alpha-Al2O3 (R-3c, rhombohedral), interstitial Co, charge 0, spin 1/2, about C1 symmetry, nucleus: Al with 5 O at 1.83 to 1.99 Å, 2.38 Å from the atom with the most spin
functional: HSE
remark: this charge is never the stable one; the isotropic part lacks core polarization
principal ²⁷Al hyperfine value (smallest in size): -33.1 MHz
principal ²⁷Al hyperfine value (middle in size): -33.9 MHz
principal ²⁷Al hyperfine value (largest in size): -35.5 MHz